Calculated properties

When ordered Sn0.5Si0.5O2 (Cc, monoclinic) (uniaxial strain ∥ [010]: +2.4%) is calculated with LAK (remark: doubtful), the harmonic mean of the directional hole effective masses is 3.775 m0.
We ran GW (G0W0 from PBE) on PdSiTi (F-43m, cubic) and found that its calculated minimum direct band gap is 2.065 eV.
We ran DFT-PBEsol on C3PbSi2 (P6_3mc, hexagonal) (biaxially strained by -3% in the (11-20) plane) and found that its unit-cell parameter a is 3.216 Å, its unit-cell edge length c is 15.89 Å, its theoretical density is 6.832 g/cm^3, its mean nearest-neighbor separation is 1.891 Å, its shortest center-to-vertex distance in the Si coordination polyhedron is 1.806 Å and its maximum first-shell Si–neighbour separation r_max is 1.976 Å.
When Ge3Pb (P3m1, trigonal) is calculated with PET-MAD-S 1.6 (machine-learned potential), the ΔEf is 0.18 eV per atom.
We ran GLLB-SC on BaClF (P4/nmm, tetragonal) (biaxially strained by -1.5% in the (100) plane) and found that its average electron effective mass is 0.55 m0.
When ordered In0.5Ga0.5S (P6_3mc, hexagonal) is calculated with PET-MAD-S 1.6+D3(BJ) (machine-learned potential), the ΔEf is -0.77 eV per atom.
We ran DFT-PBE on Hf2KLaO6 (Amm2, orthorhombic) (remark: doubtful) and found that its ΔEf is -3.31 eV per atom.
When In3La (Pm-3m, cubic) is calculated with DFT-r2SCAN (remark: doubtful), the mean magnitude of the group velocity on the Fermi surface is 6.166 10⁵ m/s.
We ran DFT-PBEsol on WMoGe2Si2 (C2/m) (+0.75% biaxial strain in the (010) plane) and found that its density of states within about 0.2 eV of the Fermi energy is 0.156 states/eV per atom, its ΔE vs. the undeformed cell is 2.219 meV/atom and its average in-plane stress (tensile positive) is 3.337 GPa.
When Hf2I3P3 (Pm, monoclinic) is calculated with r2SCAN+D3(BJ), the density of states within about 0.2 eV of the Fermi energy is 0.168 states/eV per atom.
When Ag3Cu3Sn2 (Pmm2, orthorhombic) (biaxially strained by +1% in the (001) plane) is calculated with DFT-PBEsol, the volume is 16.2 Å3/atom.
When Co3Mn2Pd (P3m1, trigonal) is calculated with RPBE, the magnetization M is 0.92 μ_B/atom.
We ran MACE-MPA-0 (machine-learned potential) on Cu2HfO4Zn (P-3m1, trigonal) (remark: without LO-TO splitting) and found that its highest phonon wavenumber at q = 0 (without LO–TO splitting) is 689 cm⁻¹.
When BiCuOSe (P4/nmm, tetragonal) (uniaxial strain ∥ [100]: -0.8%) is calculated with PET-MAD-S 1.6 (machine-learned potential), the volume is 17.3 Å3/atom.
We ran DFT-PBE on HgMg2SeTe2 (I-4m2) and found that its polycrystalline shear modulus in the Voigt-Reuss-Hill approximation is 13.68 GPa, its E_Hill is 36.55 GPa, its elastic stiffness c11 is 61.07 GPa, its elastic stiffness c12 is 22.51 GPa and its elastic stiffness c13 is 31.65 GPa.
When ordered CsCl0.5Br0.5 (P4/mmm, tetragonal) (biaxially strained by +1.2% in the (001) plane) is calculated with DFT-HSE06, the calculated minimum direct band gap is 5.852 eV.
When FHZr2 (P-4m2, tetragonal) (under 6 GPa) is calculated with PET-OMat-S (machine-learned potential), the volume is 13.7 Å3/atom.
We ran PET-OMat-S (machine-learned potential) on AlCuPt (F-43m, cubic) and found that its frequency of the lowest Γ-point optical mode (negative values denote imaginary frequencies) is 157.1 cm⁻¹.
When AsBrCaMg (Pmm2, orthorhombic) is calculated with DFT-PBE, the frequency of the lowest Γ-point optical mode (negative values denote imaginary frequencies) is 59.68 cm⁻¹.
We ran DFT-r2SCAN on Ca6SnBiN2 (Fm-3m) and found that its theoretical density is 4.252 g/cm^3, its mean nearest-neighbor separation is 2.644 Å, its unit-cell parameter a is 9.765 Å and its ⟨d⟩ from the Sn site to its 12 NNs is 3.453 Å.
We ran DFT-PBE on Co3Ag (I4/mmm) (spins ferromagnetic) and found that its magnetization M is 1.30 μ_B/atom.
We ran optB86b-vdW on ordered Ge0.375Si0.625 (Pm, monoclinic) and found that its calculated minimum direct band gap is 0.267 eV.
We ran DFT-PBE on Ag3VO4 (C2/c) (+3% biaxial strain in the (001) plane, other dimensions held) and found that its calculated band-gap energy is 0.94 eV.
We ran DFT (LDA) on F2O2W (Pmc2_1, orthorhombic) (biaxially strained by -1% in the (100) plane) and found that its average electron effective mass is 0.55 m0.